Relaxed structures from a DFT study of a neutral Si atom on As's site in clean GaAs(001)-β2(2×4)

They can include metastable forms and reference structures, such as a clean host or a free molecule. Learned potentials proposed many of the starting structures, and made any amorphous part.

A slab (As87Ga76H24Si, net moment 1 μB), relaxed in r2SCAN+rVV10 with the first 56 atoms held:
188
Lattice="15.9741 0 0 0 15.9741 0 0 0 27.5" pbc="T T F"
H 0.833 0 6
H 3.16 0 6
H 7.154 0 6
H 8.82 0 6
H 11.147 0 6
H 15.141 0 6
H 3.16 3.994 6
H 4.827 3.994 6
H 7.154 3.994 6
H 11.147 3.994 6
H 12.814 3.994 6
H 15.141 3.994 6
H 0.833 7.987 6
H 3.16 7.987 6
H 7.154 7.987 6
H 8.82 7.987 6
H 11.147 7.987 6
H 15.141 7.987 6
H 3.16 11.981 6
H 4.827 11.981 6
H 7.154 11.981 6
H 11.147 11.981 6
H 12.814 11.981 6
H 15.141 11.981 6
As 1.997 0 6.994
As 5.99 0 6.994
As 9.984 0 6.994
As 13.977 0 6.994
As 1.997 3.994 6.994
As 5.99 3.994 6.994
As 9.984 3.994 6.994
As 13.977 3.994 6.994
As 1.997 7.987 6.994
As 5.99 7.987 6.994
As 9.984 7.987 6.994
As 13.977 7.987 6.994
As 1.997 11.981 6.994
As 5.99 11.981 6.994
As 9.984 11.981 6.994
As 13.977 11.981 6.994
Ga 1.997 1.997 8.406
Ga 5.99 1.997 8.406
Ga 9.984 1.997 8.406
Ga 13.977 1.997 8.406
Ga 1.997 5.99 8.406
Ga 5.99 5.99 8.406
Ga 9.984 5.99 8.406
Ga 13.977 5.99 8.406
Ga 1.997 9.984 8.406
Ga 5.99 9.984 8.406
Ga 9.984 9.984 8.406
Ga 13.977 9.984 8.406
Ga 1.997 13.977 8.406
Ga 5.99 13.977 8.406
Ga 9.984 13.977 8.406
Ga 13.977 13.977 8.406
As 0.021 2.019 9.82
As 4.008 1.958 9.827
As 8.013 2.026 9.828
As 12 1.956 9.823
As 0.02 5.965 9.812
As 4.016 6.034 9.807
As 8.003 5.962 9.808
As 12 6.037 9.814
As 4.008 9.943 9.827
As 12.001 9.935 9.824
As 0.02 10.007 9.821
As 8.013 10.011 9.828
As 0.019 13.95 9.814
As 8.005 13.947 9.81
As 4.015 14.018 9.807
As 11.999 14.021 9.813
Ga 0.099 3.996 11.237
Ga 4.041 4.011 11.183
Ga 12.032 4.001 11.182
Ga 0.038 7.98 11.225
Ga 8.056 7.973 11.217
Ga 0.095 11.982 11.242
Ga 4.039 11.993 11.184
Ga 12.036 11.983 11.173
Ga 0.045 15.968 11.22
Ga 8.048 15.962 11.21
Ga 8.107 4.008 11.252
Ga 4.093 7.974 11.28
Ga 12.088 7.979 11.301
Ga 8.105 11.991 11.252
Ga 4.095 15.961 11.274
Ga 12.086 15.97 11.282
As 2.077 4.034 12.638
As 6.055 3.996 12.586
As 14.046 4.022 12.582
As 2.058 7.957 12.649
As 2.075 12.007 12.639
As 6.055 11.977 12.588
As 10.094 12.005 12.647
As 14.036 11.991 12.591
As 2.061 15.938 12.646
As 10.086 4.05 12.651
As 10.044 7.942 12.662
As 6.086 7.982 12.677
As 14.075 7.951 12.712
As 10.048 15.943 12.654
As 6.085 15.971 12.678
As 14.067 15.958 12.706
Ga 2.112 2.014 13.973
Ga 6.07 2.033 14.036
Ga 10.028 2.026 13.977
Ga 14.033 2.061 14.011
Ga 6.068 5.953 14.042
Ga 2.094 9.995 13.995
Ga 6.07 10.013 14.041
Ga 10.046 9.986 13.999
Ga 14.035 10.019 14.026
Ga 6.069 13.937 14.036
Ga 13.983 5.92 14.134
Ga 2.011 5.98 14.13
Ga 14.045 13.923 14.09
Ga 2.012 13.953 14.12
Ga 10.12 13.956 14.125
Ga 10.179 5.98 14.189
As 0.123 2.035 15.347
As 4.07 2.045 15.436
As 11.999 2.032 15.384
As 8.064 2.059 15.44
As 8.063 5.928 15.446
As 0.113 10.03 15.37
As 4.068 10.03 15.435
As 8.066 10.036 15.44
As 12.011 10.01 15.4
As 4.067 5.937 15.453
As 4.067 13.917 15.451
As 8.065 13.909 15.457
As 0.006 5.975 15.586
Si 12.13 6.002 15.619
As 0.01 13.922 15.592
As 12.118 13.932 15.605
Ga 8.071 0.001 16.731
Ga 4.058 7.988 16.747
Ga 8.079 7.981 16.743
Ga 4.065 15.971 16.737
Ga 12.237 0.096 16.82
Ga 15.865 0.097 16.792
Ga 12.325 8.062 16.825
Ga 15.789 8.117 16.837
Ga 0.079 3.901 16.932
Ga 12.021 3.977 16.898
Ga 4.134 3.989 16.951
Ga 7.993 3.999 16.963
Ga 12.213 11.851 16.985
Ga 15.891 11.851 16.984
Ga 4.12 11.968 16.956
Ga 8.016 11.965 16.968
As 1.981 -0.001 18.098
As 10.14 0.008 18.117
As 14.023 3.103 18.147
As 1.963 8.008 18.087
As 6.065 7.991 18.085
As 10.165 8.018 18.098
As 6.067 15.972 18.084
As 14.066 0.669 18.372
As 2.114 3.979 18.427
As 10.005 3.978 18.445
As 2.081 11.959 18.395
As 10.049 11.957 18.414
As 6.056 3.983 18.518
As 14.047 8.729 18.451
As 14.055 11.248 18.507
As 6.061 11.964 18.506
Ga 2.66 6.157 19.449
Ga 9.446 6.163 19.446
Ga 2.664 14.095 19.447
Ga 2.684 1.834 19.481
Ga 9.417 1.844 19.495
Ga 2.676 9.837 19.477
Ga 9.427 9.833 19.488
Ga 9.454 14.096 19.454
Ga 6.057 1.772 19.748
Ga 6.057 6.203 19.735
Ga 6.059 14.172 19.725
Ga 6.056 9.762 19.753
As 4.114 14.694 21.242
As 7.996 14.688 21.248
As 4.122 1.227 21.272
As 7.981 1.22 21.284
As 4.11 6.722 21.251
As 7.995 6.723 21.256
As 4.115 9.228 21.273
As 7.982 9.23 21.285

A slab (As87Ga76H24Si, net moment 1 μB), relaxed in r2SCAN+rVV10 with the first 56 atoms held:
188
Lattice="15.9741 0 0 0 15.9741 0 0 0 27.5" pbc="T T F"
H 0.833 0 6
H 3.16 0 6
H 7.154 0 6
H 8.82 0 6
H 11.147 0 6
H 15.141 0 6
H 3.16 3.994 6
H 4.827 3.994 6
H 7.154 3.994 6
H 11.147 3.994 6
H 12.814 3.994 6
H 15.141 3.994 6
H 0.833 7.987 6
H 3.16 7.987 6
H 7.154 7.987 6
H 8.82 7.987 6
H 11.147 7.987 6
H 15.141 7.987 6
H 3.16 11.981 6
H 4.827 11.981 6
H 7.154 11.981 6
H 11.147 11.981 6
H 12.814 11.981 6
H 15.141 11.981 6
As 1.997 0 6.994
As 5.99 0 6.994
As 9.984 0 6.994
As 13.977 0 6.994
As 1.997 3.994 6.994
As 5.99 3.994 6.994
As 9.984 3.994 6.994
As 13.977 3.994 6.994
As 1.997 7.987 6.994
As 5.99 7.987 6.994
As 9.984 7.987 6.994
As 13.977 7.987 6.994
As 1.997 11.981 6.994
As 5.99 11.981 6.994
As 9.984 11.981 6.994
As 13.977 11.981 6.994
Ga 1.997 1.997 8.406
Ga 5.99 1.997 8.406
Ga 9.984 1.997 8.406
Ga 13.977 1.997 8.406
Ga 1.997 5.99 8.406
Ga 5.99 5.99 8.406
Ga 9.984 5.99 8.406
Ga 13.977 5.99 8.406
Ga 1.997 9.984 8.406
Ga 5.99 9.984 8.406
Ga 9.984 9.984 8.406
Ga 13.977 9.984 8.406
Ga 1.997 13.977 8.406
Ga 5.99 13.977 8.406
Ga 9.984 13.977 8.406
Ga 13.977 13.977 8.406
As 0.017 2.022 9.819
As 4.004 1.965 9.823
As 8.011 2.026 9.825
As 12 1.956 9.819
As 0.021 5.975 9.809
As 4.011 6.034 9.806
As 8.009 5.982 9.8
As 12.001 6.035 9.81
As 4.003 9.943 9.825
As 12.002 9.944 9.821
As 0.02 9.997 9.821
As 8.019 9.992 9.822
As 8.002 13.948 9.806
As 0.018 13.953 9.81
As 4.013 14.011 9.804
As 11.999 14.02 9.809
Ga 0.086 4.002 11.241
Ga 4.037 4.014 11.19
Ga 8.072 4.019 11.242
Ga 12.023 4.001 11.178
Ga 0.039 7.979 11.24
Ga 0.087 11.985 11.241
Ga 4.038 11.99 11.19
Ga 8.072 11.982 11.241
Ga 12.024 11.988 11.179
Ga 0.039 15.969 11.224
Ga 8.034 15.961 11.211
Ga 4.118 7.971 11.306
Ga 7.968 7.971 11.258
Ga 12.069 7.982 11.291
Ga 4.074 15.96 11.272
Ga 12.074 15.969 11.284
As 2.064 4.034 12.637
As 6.042 3.998 12.598
As 10.07 4.033 12.631
As 14.028 4.015 12.585
As 2.052 7.953 12.644
As 10.032 7.953 12.637
As 2.065 12.006 12.637
As 6.043 11.977 12.598
As 10.072 12.005 12.633
As 14.028 11.999 12.585
As 10.037 15.941 12.649
Si 6.067 7.986 12.67
As 14.055 7.97 12.698
As 2.046 15.944 12.651
As 6.066 15.972 12.668
As 14.058 15.956 12.695
Ga 2.081 2.02 13.99
Ga 6.047 2.031 14.03
Ga 10.014 2.016 13.986
Ga 14.036 2.046 14.021
Ga 6.037 6.015 13.991
Ga 2.09 9.991 13.997
Ga 6.04 9.955 13.991
Ga 10.005 9.988 13.99
Ga 14.034 10.033 14.026
Ga 6.048 13.939 14.03
Ga 14.034 5.941 14.098
Ga 1.995 5.981 14.137
Ga 10.1 5.981 14.129
Ga 14.039 13.926 14.094
Ga 1.99 13.957 14.128
Ga 10.109 13.953 14.123
As 0.101 2.048 15.368
As 4.052 2.048 15.432
As 11.993 2.035 15.364
As 8.044 2.056 15.428
As 4.058 5.925 15.448
As 8.033 5.92 15.437
As 0.104 10.035 15.366
As 4.063 10.044 15.433
As 8.03 10.049 15.423
As 11.99 10.023 15.365
As 4.05 13.922 15.448
As 8.049 13.914 15.445
As 12.103 5.96 15.599
As 15.963 5.956 15.605
As 12.107 13.947 15.596
As 15.964 13.943 15.603
Ga 4.033 0.002 16.739
Ga 8.061 0.002 16.727
Ga 4.033 7.989 16.728
Ga 8.057 7.988 16.713
Ga 12.286 0.119 16.824
Ga 15.789 0.124 16.822
Ga 12.276 8.106 16.826
Ga 15.79 8.112 16.823
Ga 12.193 3.87 16.972
Ga 15.874 3.873 16.984
Ga 4.095 3.992 16.957
Ga 7.998 3.993 16.956
Ga 12.194 11.856 16.973
Ga 15.876 11.858 16.984
Ga 4.095 11.972 16.956
Ga 8 11.971 16.959
As 1.948 0.015 18.089
As 6.051 0.002 18.068
As 10.146 0.014 18.081
As 1.948 8.001 18.088
As 6.049 7.988 18.062
As 10.139 8.001 18.078
As 14.037 0.705 18.435
As 2.057 3.977 18.402
As 10.038 3.979 18.394
As 14.034 8.697 18.431
As 2.058 11.97 18.4
As 10.04 11.97 18.396
As 14.031 3.234 18.491
As 6.048 3.982 18.497
As 14.031 11.225 18.493
As 6.048 11.971 18.496
Ga 2.642 6.13 19.436
Ga 9.45 6.131 19.43
Ga 2.643 14.117 19.439
Ga 9.455 14.118 19.436
Ga 2.66 1.854 19.471
Ga 9.436 1.853 19.463
Ga 2.662 9.84 19.466
Ga 9.433 9.839 19.462
Ga 6.05 1.778 19.733
Ga 6.05 6.199 19.712
Ga 6.05 9.76 19.729
Ga 6.051 14.182 19.717
As 4.105 6.718 21.226
As 7.995 6.718 21.227
As 4.105 14.704 21.228
As 7.997 14.706 21.229
As 4.114 1.238 21.253
As 7.989 1.239 21.251
As 4.114 9.226 21.251
As 7.987 9.226 21.251
